First-principles data

When Sr2Ag3GaSn4 in P-4m2 is calculated with PBEsol, the mean atomic volume is 24.7 A^3/atom. We ran MACE-MPA-0 (machine-learned potential) on ordered AgGe₀.₅Si₀.₅Te₂ in No. 39 and found that its mean atomic volume is 33.2 A^3/atom.